Calculated properties

Formula & Method & Remark & Result \\
\hline
V$_{3}$Sb(100) (Pm$\bar{3}$n) deposited on TiC(100) (Fm$\bar{3}$m) & r2SCAN+rVV10 & - & work of separation 2.86 J m-2; minimum atom–atom distance between film and substrate 1.94 Å; contact potential difference Φ(film) − Φ(substrate) -1.08 eV \\
YB$_{6}$(110) (Pm$\bar{3}$m) deposited on Hf(10$\bar{1}$1) (P6$_{3}$/mmc), lattice match 4 & r2SCAN+rVV10 & - & work of separation 5.12 J m-2; minimum atom–atom distance between film and substrate 2.34 Å; contact potential difference Φ(film) − Φ(substrate) 1.53 eV \\
P-3m1 CaMg2As2(10-11) on C2/c BiVO4(11-1), fit 2 & r2SCAN+rVV10 & - & work of separation 0.796 J m-2; minimum atom–atom distance between film and substrate 1.98 Å; interface dipole (ID) -0.0492 eV \\
BaSnO$_{3}$(100) (Pm$\bar{3}$m) deposited on La$_{2}$O$_{3}$(0001) (P$\bar{3}$m1) & r2SCAN+rVV10 & - & work of separation 1.29 J m-2; minimum atom–atom distance between film and substrate 1.99 Å; interface dipole (ID) -0.266 eV \\
Pt$_{2}$Si$_{3}$(0001) (P6$_{3}$/mmc) deposited on Mo(110) (Im$\bar{3}$m), lattice match 2 & r2SCAN+rVV10 & - & work of separation 3.96 J m-2; minimum atom–atom distance between film and substrate 2.41 Å; contact potential difference Φ(film) − Φ(substrate) -0.316 eV \\
MoS$_{2}$(0001) (P6$_{3}$/mmc) deposited on InP(110) (F$\bar{4}$3m), lattice match 3 & r2SCAN+rVV10 & - & work of separation 0.253 J m-2; minimum atom–atom distance between film and substrate 3.14 Å; interface dipole (ID) 0.0833 eV \\
HoTe(100) (Fm$\bar{3}$m) deposited on BaZrO$_{3}$(100) (Pm$\bar{3}$m) & r2SCAN+rVV10 & this method failed a lab check: work of separation & work of separation 0.907 J m-2 \\
Fd-3m Ca2Ta2O7(100) on F-43m BN(110) & r2SCAN+rVV10 & - & work of separation 1.12 J m-2; minimum atom–atom distance between film and substrate 1.41 Å; interface dipole (ID) 0.0329 eV \\
P-31m InSiTe3(0001) on P63mc CdS(10-10) & r2SCAN+rVV10 & - & work of separation 0.349 J m-2; minimum atom–atom distance between film and substrate 3.15 Å; interface dipole (ID) -0.852 eV \\
F-43m ZnSe(110) on I23 Bi12SiO20(110) & r2SCAN+rVV10 & - & work of separation 0.483 J m-2; minimum atom–atom distance between film and substrate 1.92 Å; interface dipole (ID) 0.812 eV \\
CaMg$_{2}$Sb$_{2}$(0001) (P$\bar{3}$m1) deposited on Al$_{2}$Ge$_{2}$O$_{7}$(100) (C2/c) & r2SCAN+rVV10 & - & work of separation 1.28 J m-2; minimum atom–atom distance between film and substrate 1.92 Å; interface dipole (ID) -1.80 eV \\
GeS(100) (Pnma) deposited on FeAs$_{2}$(010) (Pnnm) & r2SCAN+rVV10 & - & work of separation 0.433 J m-2; minimum atom–atom distance between film and substrate 2.88 Å; interface dipole (ID) -0.329 eV \\
MoSe$_{2}$(0001) (P6$_{3}$/mmc) deposited on PtAs$_{2}$(110) (Pa$\bar{3}$) & r2SCAN+rVV10 & - & work of separation 0.361 J m-2; minimum atom–atom distance between film and substrate 2.90 Å; interface dipole (ID) -0.0747 eV \\
2L-PbBi$_{2}$Se$_{4}$ & r2SCAN+rVV10 & this method failed a lab check: work of separation & work of separation 0.297 J m-2 \\
Ba$_{2}$ZnAs$_{2}$(110) (Ibam) deposited on CaMoO$_{4}$(112) (I4$_{1}$/a) & r2SCAN+rVV10 & - & work of separation 0.579 J m-2; minimum atom–atom distance between film and substrate 2.69 Å; interface dipole (ID) -1.47 eV \\
Pm-3m TlBr(110) on I41/amd TiO2(112), fit 2 & r2SCAN+rVV10 & - & work of separation 0.307 J m-2; minimum atom–atom distance between film and substrate 2.57 Å; interface dipole (ID) -0.876 eV \\